Simulation summary

tetragonal ordered SrS<sub>0.5</sub>Te<sub>0.5</sub> [P4/mmm], on the lattice of Ba2STe
functional: r²SCAN
remark: without LO-TO splitting
ω<sub>max</sub>(Γ): 129 1/cm

HfMo2Si2C5 [R3m]
functional: PBEsol
remark: without LO-TO splitting
ω<sub>max</sub>(Γ): 830 1/cm

rhombohedral Pb<sub>3</sub>Se<sub>2</sub>Te<sub>3</sub>Zn<sub>2</sub> [R3m], on the lattice of Hg3Zn2Se2Te3
functional: PET-OMat-S (machine-learned potential)
remark: without LO-TO splitting
ω<sub>max</sub>(Γ): 223 1/cm

HBr phase III [Cmc21], at 0.5 GPa
functional: vdW-DF-cx
remark: without LO-TO splitting
ω<sub>max</sub>(Γ): 1862 1/cm

tetragonal Be<sub>4</sub>CdS<sub>5</sub> [I-4m2]
functional: PET-OMAD-S (machine-learned potential)
remark: without LO-TO splitting
ω<sub>max</sub>(Γ): 630 1/cm

Rb2NaAsF6 [Fm-3m]
functional: r²SCAN+D3(BJ)-ATM
remark: without LO-TO splitting
ω<sub>max</sub>(Γ): 492 1/cm

LiTiRuP [F-43m]
functional: PBEsol
remark: without LO-TO splitting
ω<sub>max</sub>(Γ): 462 1/cm

tetragonal Cl<sub>4</sub>Cu<sub>2</sub>Zn [P-42m]
functional: r²SCAN+D3(BJ)
remark: without LO-TO splitting
ω<sub>max</sub>(Γ): 290 1/cm